Calculated properties

* substrate-free HfO2 film 8 cation layers thick, cut parallel to the (110) plane of the monoclinic P21/c crystal, with 3 adsorbed NH3 per face in a 38 Å² surface unit cell: one-shot HSE06 on r2SCAN+rVV10 orbitals and geometries (remark: not checked against measurements; some molecules are loosely bound and turn easily; sensitive to the arrangement of H; the k-mesh can miss a band edge) average ionization potential of the two surfaces 6.11 eV, electron affinity averaged over both surfaces 0.76 eV, computed VBM–CBM gap (counting any surface states) 5.35 eV
* melt-quenched amorphous InGaZnO4 (quench rate 3 K/ps), In atom (bonded to 5 O; 3.61 Å from the defect) at an O vacancy holding one H (charge -1; as H on metal; the missing O was bonded to 1 In, 1 Ga and 1 Zn; nearest metals In at 1.7 Å, Ga at 1.8 Å, Zn at 2.1 Å, Zn at 2.8 Å and Ga at 3.1 Å): HSE06 on r2SCAN geometries (remark: such values missed their lab check, which had only other elements; a learned potential made the glass; metals trap two of the electrons, and in HSE06 such forms are almost never as stable as charge +1) ¹¹⁵In quadrupolar coupling constant C_Q 438 MHz
* TiN (Fm-3m, cubic), vacancy-mediated Cu diffusion, on the Ti sublattice, in a pair with one Ti vacancy: PBEsol on r2SCAN geometries (remark: not checked against measurements) impurity–vacancy binding energy (positive if attractive) -0.02 eV
* decomposition of adsorbed CH3C(C)NCHCHN to adsorbed CH3CC and adsorbed NCHCHN on Al/Ni-terminated NiAl(110): harmonic transition-state theory on RPBE//rev-vdW-DF2 log10 of the forward rate coefficient in s⁻¹ at 200 °C 2.8, log10 of the forward rate coefficient in s⁻¹ at 300 °C 4.6, log10 of the forward rate coefficient in s⁻¹ at 400 °C 5.9, log₁₀(k_−1/s⁻¹), reverse step, per site with θ = 1 for each reacting adsorbate, T = 300 °C 3.7
* reaction Si(CH3)2(N(C(CH3)(NCH3))(CH3))* → Si(CH3)(N(C(CH3)(NCH3))(CH3))* + CH3* on Ru(0001): rev-vdW-DF2 (remark: not checked against measurements) energy change of the surface reaction, each species adsorbed on its own -0.52 eV
* amorphous Ga2O3 (a-Ga2O3), O atom (bonded to 3 Ga at 1.82 to 1.89 Å), quenched structure 4, no defects: HSE06 on r2SCAN geometries (remark: such values missed their lab check; a learned potential made the glass) ¹⁷O quadrupole coupling constant (C_Q) 5.24 MHz
* pristine W(110), reaction HfCp(NMe2)3 → C11H22HfN3* + H* (by C-H scission; HfCp(NMe2)3 = (cyclopentadienyl)tris(dimethylamido)hafnium) at a full inhibitor layer of ethanethiol (bound by EtSH → C2H5S* + ½ H2; 6.1 per nm²), less one molecule per cell,, surface cell area 1.48 nm²: r2SCAN+rVV10 (remark: not checked against measurements; a product has no bond to the surface, and might desorb) adsorbed-product state energy with respect to the isolated reactants -0.10 eV
* reaction RhCp(CO)2* → Rh(CO)2* + (Cp)* on Rh(111) precovered with 1.3 (Cp) per nm², supercell area of 1.57 nm²: optB88-vdW//rev-vdW-DF2 (remark: the same calculation in rev-vdW-DF2 missed its lab check on clean surfaces' barriers; it may split as it lands; DFT didn't follow the whole path) activation barrier relative to the adsorbed reactant 0.52 eV
* diamond cubic Si (Fd-3m, cubic), interstitial Mo (Mo_i), charge +1, spin 1/2, about C3v symmetry, nucleus: Si with 4 Si at 2.34 to 2.35 Å, 4.83 Å from the atom with the most spin: DD-PBE0 on HSE06 geometries (remark: sensitive to the k-mesh) spin density integrated over the atom's Voronoi cell 0.046 electrons
* beta-SiC, Ba-for-C substitution (BaC), 1×10²⁰ cm⁻³ of defects in the +4 charge state, neglecting phonon-carrier scattering: r2SCAN + T-matrix and Boltzmann transport (remark: this method missed its lab check on dopants that give free carriers; the defect's scattering is probably a little low) phonon thermal conductivity degradation (T = 300 K) 70 %, 1/κ_defective − 1/κ_pristine at 300 K 4.6 m K/kW
* amorphous In-Ga-Zn oxide (In:Ga:Zn = 2:2:1), Zn atom (bonded to 4 O; 2.32 Å from the defect) at interstitial H (charge +1; as a hydroxyl; nearest metals Zn at 2.3 Å, Zn at 2.5 Å, In at 2.7 Å, Ga at 2.9 Å and Ga at 3.0 Å): LAK on r2SCAN geometries (remark: such values missed their lab check; a learned potential made the glass; includes a lasting rearrangement of the glass) ⁶⁷Zn quadrupole coupling constant (C_Q) -20.5 MHz
* amorphous SiO2 with 4.1 OH per nm², etch step (*O)2SiF2 + Cl2(g) → (*O)SiClF2 + *OCl (Cl2 breaking the Si-O back bond; once the site has reacted with 1 HF), at the Si that starts bonded to F at 1.57, F at 1.58, O at 1.61 and O at 1.61 Å, whose 1.61 Å bond breaks, 1.45 nm² cell: transition-state theory on rev-vdW-DF2//r2SCAN+rVV10 (remark: r2SCAN+rVV10 missed its lab check on barriers; a lower path may exist; one patch of a glass that a learned potential made; one site of one small amorphous model; the surface is metastable, as it has a lower form) log₁₀[r(1 Torr, 25 °C)/s⁻¹] for reaction from the gas phase (r per free site) -37.8, log₁₀[r(1 Torr, 250 °C)/s⁻¹] for reaction from the gas phase (r per free site) -20.7, log₁₀[r(1 Torr, 600 °C)/s⁻¹] for reaction from the gas phase (r per free site) -11.5, log10 of the forward rate constant (s⁻¹) at 25 °C, starting from the adsorbed reactant -33.4, log10 of the forward rate constant (s⁻¹) at 250 °C, starting from the adsorbed reactant -14.1, log10 of the forward rate constant (s⁻¹) at 600 °C, starting from the adsorbed reactant -3.9
* isolated neutral Co–Co diatomic system, lowest-lying electronic state obtained: scalar-relativistic r2SCAN excitation energy from the lowest to the next electron configuration found at 0.25 Å 0.12 eV, excitation energy from the lowest to the next electron configuration found at 0.3 Å 0.09 eV, excitation energy from the lowest to the next electron configuration found at 0.35 Å 0.26 eV, excitation energy from the lowest to the next electron configuration found at 0.45 Å 0.26 eV, excitation energy from the lowest to the next electron configuration found at 0.5 Å 0.33 eV, excitation energy from the lowest to the next electron configuration found at 0.6 Å 0.42 eV
* gas-phase reaction MoOF4 + cyclo[NHSiH2NHSiH2] → MoO(NHSiH2NHSiH2F)F3, second reactant: a molecular model of a silazane ring of two Si; surface modeled: silicon nitride: transition-state theory with Eckart tunneling on CCSD(T)//ωB97X-D3(BJ) (remark: not checked against measurements; a structure keeps a stray imaginary mode; overstated, as the saddle lies below the reactants; its basis overbinds saddles with such heavy atoms, so the barrier is probably too low) log10 k_HPL at 100 °C (k in cm³/molecule/s) -9.6, log10 k_HPL at 200 °C (k in cm³/molecule/s) -10.2, log10 k_HPL at 300 °C (k in cm³/molecule/s) -10.9, log10 k_HPL at 400 °C (k in cm³/molecule/s) -11.5
* surface reaction C2(ad) → 2 C(ad) on the TaSi2(10-12) slab terminated by Si atoms: rev-vdW-DF2 (remark: the saddle has no imaginary mode on a rigid slab) transition-state C–C bond length for the bond being broken 2.37 Å, net Bader charge of the adsorbate at the transition state -3.48 e, zero-point energy correction to the forward activation energy -0.04 eV
* gas-phase ion-pair formation e⁻ + (CH2SiH2)2 → C2H7Si2⁺ (SMILES [CH]1[SiH2]C[SiH2]1) (rearranged) + H⁻ + e⁻, parent molecule: 1,3-disilacyclobutane: CCSD(T)//ωB97X-D3(BJ) (remark: not checked against measurements) 0 K thermochemical threshold energy 10.02 eV
* gas-phase reaction Al(CH3CH(CH2)CH3)2(CH2CHCH2) → Al(CH3CH(CH2)CH3)(CH2CHCH2)(CH3) + CH3CHCH2: ωB97M(2)//PBE0-D3(BJ) (remark: not checked against measurements) molar reaction enthalpy at 298 K 78.0 kJ/mol
* Mo(100) slab, initially bare, with S surface coverage of 2.5 atoms per square nanometre, reaction H2S(g) → S(surface) + H2(g), 0.79 nm² supercell: RPBE//r2SCAN+rVV10 (remark: r2SCAN+rVV10 missed its lab check; r2SCAN+rVV10's magnetism here may be an artefact) mean energy of reaction for building up this coverage from zero -3.06 eV
* amorphous 5:1:6 indium-gallium-zinc oxide, O atom (of a hydroxyl; neighbours Zn at 2.14 Å (which has 4 O), In at 2.20 Å (6 O), In at 2.40 Å (6 O); H at 1.002 Å; 1.0 Å from the defect) at interstitial H (charge -1; as a hydroxyl; nearest metals In at 2.2 Å, Zn at 2.4 Å, Zn at 2.5 Å, In at 2.5 Å and In at 2.9 Å): r2SCAN ΔSCF (remark: a learned potential made the glass; metals trap two of the electrons, and in HSE06 such forms are almost never as stable as charge +1; includes a lasting rearrangement of the glass; without the cell's charged background, about 0.2 eV higher per unit of positive charge) O 1s BE shift vs. mean O BE of the defect-free film 1.22 eV
* tetragonal P4mm KNbO3(001) ferroelectric capacitor with Pd(001) electrodes under short-circuit boundary conditions, 16 cation planes thick, ending in NbO2 below and KO above, fcc Pd strained to fit the film, abrupt single-domain model, polarized toward the top interface: r2SCAN+rVV10 (remark: not checked against measurements; carriers spilled into the film in r2SCAN+rVV10, so barriers and fields reflect a pinned band edge, not the interface) out-of-plane polarization at the film center normalized to the bulk value 109 %
* V-doped 2H-MoSe2 (P63/mmc, 12.5% of Mo sites substituted, 2.0×10²¹ cm⁻³), non-SOC calculation, bulk layered phase, ordered array of charge-neutral dopants, undoped lattice constants from r2SCAN+rVV10: r2SCAN on r2SCAN+rVV10 geometries (remark: not checked against measurements) energy of the conduction valley at 0.25 of the way from K to H relative to the band edge (undoped host) 0.179 eV, change on doping in the energy of the conduction valley at 0.25 of the way from K to H relative to the band edge -0.057 eV, depth of the valence valley at K below the valence band edge (undoped host) 0.323 eV, change on doping in the depth of the valence valley at K below the valence band edge 0.067 eV
* gaseous GeMe2(SiH3), name: dimethyl(silyl)germanium: binary-encounter-Bethe (BEB) theory on Hartree-Fock orbitals with an ωB97M-V threshold (remark: not checked against measurements) total EI cross section (50 eV) 13.9 Å², total EI cross section (70 eV) 14.1 Å², total EI cross section (100 eV) 13.2 Å², total EI cross section (200 eV) 9.93 Å², total EI cross section (500 eV) 5.58 Å², total EI cross section (1000 eV) 3.32 Å²
* FeBr2 + O⁻ channel of DEA to gaseous FeOBr2: r2SCAN-D4//ωB97X-D3(BJ) (remark: not checked against measurements) 0 K thermochemical threshold energy 1.86 eV
* H-terminated Ge(111) (one H per surface Ge atom), etch step (*Ge)GeF3 + HF(g) → *GeH + GeF4(g) (HF breaking the last Ge-Ge back bond; once the site has reacted with 2 HF), cell area 1.25 nm²: RPBE//r2SCAN+rVV10 (remark: r2SCAN+rVV10 missed its lab check on barriers; a barrierless path may exist; other bonds change too) barrier height ΔE‡ above the adsorbed pre-reaction complex 2.23 eV, transition state energy ETS referenced to the free reactants 2.10 eV
* Ru atom dissolved interstitially in amorphous Ta39Al14N47, seeded in the largest open-volume sites and relaxed, site-averaged: RPBE on r2SCAN geometries (remark: the same calculation in r2SCAN missed its lab check; a learned potential made the glass; single hops understate the barrier to diffusion) single-hop diffusion barrier, easiest hop 1.09 eV, insertion energy at the transition state of the easiest hop, with respect to bulk Ru 2.70 eV
* the gas-phase oxidative addition RhCl(CO)2 + H2O → RhH(OH)Cl(CO)2: ωB97X-D3(BJ) Hirshfeld partial charge on the Rh atom of the first reactant 0.27 e, second reactant's reacting O–H bond length 0.96 Å, Mayer bond order of the second reactant's reacting oxygen–hydrogen bond 1.00, net atomic charge of O in the second reactant from Hirshfeld analysis -0.33 e
* gaseous SnMeCl3, name: trichloro(methyl)tin: ωB97M-V//ωB97X-D3(BJ) (remark: not checked against measurements) vertical IP 11.25 eV, adiabatic ionization energy 10.46 eV, vertical electron affinity (VEA) 0.25 eV, EA_ad 1.74 eV, vertical detachment energy of the anion 3.17 eV
* sapphire (Al2O3), interstitial Cl (Cl_i): DFT-r2SCAN (remark: the guest may have taken a host atom's site) Bader charge of the Cl atom in charge state +1 -0.94 e, Bader charge of the Cl atom in charge state -1 -0.96 e
* second intermediate in the aqueous cleavage of the Si-O bond of Si(OH)3-OSi(OH)3 (a cluster model of SiO2) by water (helped by H3PO4), 3 further explicit waters, etchant at 1 mol/L, associative path; at this point: adduct: B3LYP-D4/C-PCM (remark: a structure keeps a stray imaginary mode) Si–O distance to the leaving group 1.900 Å
* an O vacancy with added SH near the interface of amorphous HfO2 on amorphous In2O3, 0.6 Å into the amorphous In2O3 from interface 1: DFT-HSE06 (remark: one site in one model; the passivant doesn't stay bonded at the defect) total spin moment in charge state +3 0.00 Bohr magnetons
* wurtzite AlN, (0001) film at +3% biaxial strain: DFT-PBEsol (remark: not checked against measurements) static dielectric constant perpendicular to c at fixed strain 8.83, static relative permittivity εr along c at constant strain 10.56
* MgO (Fm-3m, cubic), complex formed by a F-for-O substitution and a B-for-Mg substitution (FO–BMg), charge +1, Cs symmetry, local vibrational mode: the 2nd highest of 3: DFT-r2SCAN (remark: its lab check passed, but had no case like this) harmonic wavenumber ν̃ 769 cm^-1, harmonic local-mode frequency with boron-10 substituted for the defect's boron-11 atom 793 cm^-1